LDA run on Zn3Se2Te (space group I-4m2), (100) surface, 4.1 Å film finished: computed E_gap = 2.07 eV